Relaxed structures from a DFT study of the aqueous equilibrium [Hf(C6H4O2)2(H2O)3] ⇌ [Hf(C6H4O2)2(OH)(H2O)2]⁻ + H⁺; ligand, in any protonation state: catecholate

They can include metastable forms and fragments. Learned potentials proposed many of the starting structures.

A dissolved species (12 C, 13 H, 1 Hf and 7 O atoms, charge -1, singlet), relaxed in B3LYP-D4 in a continuum of water:
33
pbc="F F F"
Hf 0.74 1.392 -1.255
O -0.814 1.312 0.086
C -1.268 1.265 1.343
C -2.188 2.216 1.817
C -2.68 2.167 3.125
C -2.249 1.155 3.99
C -1.329 0.204 3.539
C -0.832 0.245 2.231
O 0.051 -0.718 1.846
H -2.515 2.998 1.126
H -3.397 2.918 3.464
H -2.625 1.104 5.015
H -0.979 -0.593 4.2
O 0.054 -0.01 -2.649
C 0.318 -1.314 -2.429
C -0.072 -2.349 -3.282
C 0.249 -3.679 -2.959
C 0.956 -3.97 -1.789
C 1.354 -2.934 -0.926
C 1.042 -1.609 -1.24
O 1.37 -0.546 -0.48
H -0.626 -2.111 -4.194
H -0.058 -4.487 -3.629
H 1.204 -5.005 -1.54
H 1.908 -3.148 -0.008
O 2.619 1.741 -1.994
O 1.711 2.315 0.606
O -0.082 2.921 -2.319
H 0.215 3.222 -3.188
H 3.413 1.319 -1.64
H 2.678 2.367 0.675
H 0.46 -0.555 0.953
H 1.372 2.168 1.505

A dissolved species (12 C, 15 H, 1 Hf and 8 O atoms, charge -1, singlet), relaxed in B3LYP-D4 in a continuum of water:
36
pbc="F F F"
Hf -2.39 0.664 -0.664
O -0.394 1.224 -0.778
C 0.699 1.473 -0.052
C 1.853 0.68 -0.174
C 3.003 0.944 0.579
C 3.017 2.018 1.473
C 1.878 2.821 1.607
C 0.723 2.563 0.861
O -0.35 3.388 1.017
H 1.828 -0.155 -0.878
H 3.884 0.307 0.462
H 3.908 2.237 2.067
H 1.869 3.667 2.3
O -0.557 -2.134 1.422
C 0.091 -2.363 0.226
C 1.338 -2.984 0.174
C 1.973 -3.189 -1.057
C 1.345 -2.77 -2.234
C 0.092 -2.15 -2.177
C -0.563 -1.93 -0.953
O -1.752 -1.325 -0.888
H 1.812 -3.298 1.108
H 2.952 -3.673 -1.089
H 1.83 -2.923 -3.201
H -0.405 -1.812 -3.09
O -4.242 0.084 -0.007
O -1.761 0.294 1.591
O -2.888 0.906 -2.619
O -2.659 2.644 -0.04
H -2.499 0.27 2.218
H -4.463 -0.15 0.904
H -3.439 2.892 0.474
H -3.216 1.747 -2.965
H -0.01 -2.435 2.165
H -1.186 3.057 0.57
H -1.323 -0.59 1.649

A dissolved species with 12 outer waters (12 C, 37 H, 1 Hf and 19 O atoms, charge -1, singlet), relaxed in B3LYP-D4 in a continuum of water:
69
pbc="F F F"
Hf 0.056 -0.17 0.371
O 0.281 -2.296 0.494
C -0.816 -3.072 0.552
C -0.817 -4.464 0.426
C -2.035 -5.162 0.472
C -3.241 -4.475 0.64
C -3.246 -3.076 0.772
C -2.037 -2.379 0.728
O -1.917 -1.04 0.848
H 0.128 -4.993 0.284
H -2.035 -6.25 0.368
H -4.186 -5.024 0.67
H -4.181 -2.525 0.906
O 1.138 1.74 0.239
C 2.382 1.714 -0.288
C 3.164 2.847 -0.518
C 4.444 2.698 -1.081
C 4.926 1.427 -1.405
C 4.142 0.285 -1.173
C 2.868 0.427 -0.614
O 2.025 -0.589 -0.354
H 2.771 3.833 -0.261
H 5.059 3.582 -1.264
H 5.922 1.315 -1.842
H 4.513 -0.712 -1.423
O -1.296 1.469 1.133
O 0.701 -0.159 2.569
O -0.65 -0.017 -1.551
H -0.063 0.401 -2.215
H -2.271 1.388 1.042
H 0.977 0.752 2.857
H -1.1 2.342 1.561
H -0.08 -0.402 3.131
O 0.262 -3.778 -3.123
H -0.505 -3.21 -2.884
H 1.024 -3.421 -2.613
O -3.875 0.719 0.549
H -4.537 0.687 1.256
H -3.314 -0.097 0.657
O 2.526 -3.707 1.026
H 3.192 -3.087 1.358
H 1.719 -3.149 0.868
O -0.294 3.366 -1.413
H 0.171 2.791 -0.752
H -1.185 2.958 -1.506
O -1.965 -2.152 -2.536
H -2.398 -2.542 -1.76
H -1.497 -1.35 -2.177
O -1.726 -0.827 3.61
H -1.97 -0.834 2.655
H -2.178 -0.054 3.98
O 2.536 -2.857 -1.773
H 2.334 -1.995 -1.325
H 2.68 -3.445 -1.008
O -0.442 5.486 0.291
H -1.169 6.078 0.047
H -0.431 4.782 -0.409
O 0.912 1.612 -3.309
H 0.557 2.344 -2.757
H 1.824 1.502 -2.997
O -0.933 3.832 2.381
H -0.797 4.516 1.672
H -1.728 4.101 2.864
O -2.637 1.827 -1.835
H -1.975 1.093 -1.753
H -3.233 1.669 -1.08
O 1.452 2.433 2.849
H 0.657 2.98 3.007
H 1.415 2.311 1.868

A dissolved species with 12 outer waters (12 C, 37 H, 1 Hf and 19 O atoms, charge -1, singlet), relaxed in B3LYP-D4 in a continuum of water:
69
pbc="F F F"
Hf 0.425 -0.204 -0.243
O 1.124 -2.222 -0.287
C 0.287 -3.216 0.063
C 0.651 -4.561 0.169
C -0.308 -5.51 0.565
C -1.617 -5.114 0.853
C -1.99 -3.763 0.744
C -1.041 -2.818 0.347
O -1.288 -1.497 0.216
H 1.677 -4.862 -0.056
H -0.022 -6.561 0.65
H -2.359 -5.855 1.163
H -3.009 -3.44 0.967
O 1.093 1.864 0.148
C 2.377 2.161 -0.145
C 2.947 3.427 0.005
C 4.296 3.624 -0.336
C 5.063 2.561 -0.821
C 4.495 1.285 -0.97
C 3.154 1.082 -0.631
O 2.516 -0.098 -0.731
H 2.335 4.25 0.384
H 4.742 4.615 -0.221
H 6.112 2.719 -1.087
H 5.086 0.445 -1.345
O -1.368 1.069 0.03
O 0.843 -0.357 1.979
O 0.029 0.005 -2.268
H 0.766 -0.288 -2.838
H -2.328 0.85 0.105
H 0.804 0.497 2.472
H -1.303 2.032 -0.162
H 0.389 -1.041 2.545
O 3.769 -2.831 -0.134
H 2.804 -2.611 -0.202
H 4.2 -1.979 -0.293
O 0.551 2.234 2.739
H 0.76 2.293 1.768
H 1.196 2.792 3.197
O -2.671 -0.726 2.502
H -2.226 -0.92 1.642
H -2.46 0.218 2.703
O -0.512 -2.074 3.537
H -1.375 -1.65 3.298
H -0.541 -2.938 3.096
O -0.433 2.604 -3.04
H -1.184 2.547 -3.648
H -0.263 1.666 -2.76
O -0.848 3.686 -0.54
H -0.013 3.305 -0.184
H -0.789 3.457 -1.5
O -2.188 1.943 3.135
H -1.222 2.099 3.044
H -2.591 2.498 2.432
O -3.526 -1.336 -1.384
H -3.168 -1.012 -2.245
H -2.719 -1.423 -0.821
O -3.324 3.437 0.979
H -2.525 3.64 0.451
H -3.675 2.616 0.581
O 2.575 -0.959 -3.307
H 3.085 -0.302 -3.802
H 2.681 -0.699 -2.358
O -2.255 -0.366 -3.632
H -2.09 -1.052 -4.296
H -1.388 -0.254 -3.152
O -4.081 0.738 0.249
H -4.076 0.276 1.106
H -4.058 0.006 -0.423

A dissolved species with 12 outer waters (12 C, 37 H, 1 Hf and 19 O atoms, charge -1, singlet), relaxed in B3LYP-D4 in a continuum of water:
69
pbc="F F F"
Hf 0.47 -0.24 0.654
O 1.149 0.332 2.463
C 1.25 1.182 3.495
C 1.137 0.711 4.813
C 1.236 1.576 5.906
C 1.451 2.941 5.691
C 1.568 3.427 4.385
C 1.472 2.568 3.283
O 1.595 3.11 2.04
H 0.967 -0.359 4.959
H 1.144 1.182 6.921
H 1.531 3.631 6.534
H 1.738 4.49 4.196
O 1.546 1.477 -0.081
C 1.218 1.929 -1.31
C 1.756 3.076 -1.898
C 1.348 3.449 -3.189
C 0.414 2.677 -3.884
C -0.133 1.523 -3.298
C 0.264 1.152 -2.012
O -0.218 0.072 -1.347
H 2.488 3.669 -1.343
H 1.768 4.347 -3.649
H 0.101 2.968 -4.89
H -0.867 0.917 -3.832
O -0.9 -1.708 1.114
O 1.883 -1.672 0.253
O -1.252 1.241 1.165
H 1.768 -2.481 0.793
H -1.097 1.806 1.938
H -1.727 -1.475 1.58
H 1.558 2.444 1.304
H -1.624 1.842 0.451
O 0.694 -3.898 1.724
H 0.035 -3.17 1.634
H 0.555 -4.429 0.909
O 1.695 -3.162 -2.094
H 0.887 -2.811 -2.53
H 1.801 -2.58 -1.304
O -4.293 -1.653 -0.356
H -5.229 -1.67 -0.603
H -3.88 -0.934 -0.903
O 0.184 -5.125 -0.779
H -0.692 -4.697 -0.843
H 0.777 -4.514 -1.278
O 4.509 -1.353 -0.249
H 4.632 -1.541 -1.192
H 3.538 -1.495 -0.085
O -2.962 0.259 -1.737
H -2.013 0.088 -1.524
H -3.043 -0.026 -2.677
O -2.346 2.734 -0.74
H -1.634 3.085 -1.297
H -2.697 1.963 -1.247
O -3.368 -0.572 2.062
H -2.827 0.178 1.747
H -3.8 -0.926 1.252
O -2.027 -3.305 -0.763
H -2.945 -2.964 -0.733
H -1.562 -2.745 -0.083
O -0.779 -2.107 -2.911
H -1.274 -2.622 -2.227
H -0.541 -1.285 -2.415
O -2.848 -0.885 -4.264
H -2.106 -1.419 -3.884
H -3.559 -1.522 -4.432
O 4.305 1.389 0.315
H 4.479 0.446 0.101
H 3.333 1.469 0.199

A dissolved species with 12 outer waters (12 C, 37 H, 1 Hf and 19 O atoms, charge -1, singlet), relaxed in B3LYP-D4 in a continuum of water:
69
pbc="F F F"
Hf 0.814 -1.383 -0.364
O 1.674 -1.137 1.495
C 1.653 -0.253 2.506
C 1.122 -0.613 3.756
C 1.072 0.299 4.816
C 1.561 1.597 4.637
C 2.095 1.97 3.4
C 2.146 1.064 2.335
O 2.675 1.501 1.152
H 0.739 -1.63 3.873
H 0.651 -0.009 5.776
H 1.529 2.321 5.454
H 2.48 2.98 3.239
O 2.297 0.032 -1.027
C 2.017 0.689 -2.17
C 2.757 1.763 -2.667
C 2.353 2.396 -3.855
C 1.217 1.956 -4.539
C 0.467 0.873 -4.046
C 0.863 0.238 -2.867
O 0.19 -0.78 -2.288
H 3.64 2.104 -2.119
H 2.933 3.239 -4.24
H 0.904 2.453 -5.46
H -0.428 0.525 -4.567
O -0.97 -2.383 0.065
O 1.821 -3.1 -0.781
O -0.328 0.447 0.249
H 2.089 -3.649 -0.024
H -0.486 1.222 -0.346
H -1.742 -1.841 0.285
H 2.556 0.869 0.385
H -0.753 0.629 1.127
O -1.135 3.648 2.032
H -1.836 3.628 1.338
H -0.296 3.701 1.525
O -3.791 -2.506 -2.92
H -3.182 -3.159 -2.492
H -4.648 -2.643 -2.49
O -2.558 -0.16 -2.05
H -3.022 -0.969 -2.365
H -1.602 -0.38 -2.119
O -2.997 3.318 -0.039
H -2.245 3.171 -0.652
H -3.316 2.403 0.142
O 0.665 -4.596 -2.782
H 1.138 -4.081 -2.085
H -0.274 -4.514 -2.513
O -3.589 0.604 0.402
H -3.142 0.275 -0.417
H -2.938 0.502 1.119
O -1.93 -4.12 -1.728
H -1.571 -3.499 -1.03
H -2.274 -4.884 -1.242
O 1.19 3.696 0.393
H 1.808 2.966 0.635
H 1.739 4.487 0.287
O -0.631 2.649 -1.317
H 0.102 3.132 -0.865
H -0.321 2.448 -2.215
O -1.548 1.017 2.554
H -0.973 0.672 3.257
H -1.363 1.992 2.505
O -0.598 -4.413 1.832
H -0.782 -3.654 1.218
H -1.094 -4.209 2.639
O 2.134 -3.871 2.136
H 2.082 -2.898 2.023
H 1.19 -4.143 2.094
